Simulation summary

crystal; case; functional; remark; breaking C-Si bond distance at the TS [angstrom]; TS imaginary mode frequency with a frozen slab (absolute value) [1/cm]; transition-state net Bader charge of the adsorbate [e]; E_ZPE(TS) − E_ZPE(IS) [eV]
dissociation of adsorbed cyclo[C(CH3)(SiI3)CHCHCHCH] into adsorbed MeCp and adsorbed SiI3 on Si-terminated ZrSi2(021), with axes c < a < b; -; rev-vdW-DF2; -; 2.87; 71; -1.18; -0.07
reaction SiH3CH3* → CH3* + SiH3* on Si-terminated IrSi(011) (axes b < a < c) precovered with 8.9 CH3 per nm²; slab cell with a surface area of 1.57 nm²; rev-vdW-DF2; "the layer has a lower arrangement that the search missed; the barrier may be too high, as the path starts above the reactants' lowest state; counts from the reactant's rearranged layer; the top may be too high, as its layer is in a higher form than the reactant's; the barrier may be too low, as DFT didn't follow the whole path"; 2.65; 330; -0.32; -0.08